Computed values

r2SCAN on HSE06 geometries gives the point defect Ca_Al in AlN (charge +1, spin 1, about Cs symmetry, nucleus: Al with 4 N at 1.85 to 1.91 Å, 1.91 Å from the atom with the most spin, mean of 2 alike) (remark: the isotropic part lacks core polarization) an isotropic ²⁷Al hyperfine coupling a of -13.1 MHz and an axial ²⁷Al hyperfine coupling b (A∥ = a + 2b) of 0.28 MHz.